Simulation summary

AgSO3F (C2/m, no. 12) by LDA -> effective mass of electrons 0.55 m0
rhombohedral Sb2Te3, 2D sheet, 2 layers by r2SCAN+D4 -> effective mass of electrons 0.10 m0
CsLi2AuS2 (C2/m, no. 12) by PBE (remark: doubtful) -> effective mass of electrons 0.57 m0
BN (P-6m2, no. 187), 2D sheet, 4 layers by rev-vdW-DF2 (remark: doubtful) -> effective mass of electrons 0.53 m0
Cu2WS2Se2 (Fmm2, no. 42) by LDA+U -> effective mass of electrons 0.94 m0
PtS2 (P-3m1, no. 164), 2D sheet, 2 layers by LDA -> effective mass of electrons 0.35 m0
InB3N4 (P-43m) by PBEsol -> effective mass of electrons 0.92 m0
Sb6SSe2Te6 (Cm, no. 8), 2D sheet, 1 layer by PBE+D3(BJ) -> effective mass of electrons 0.11 m0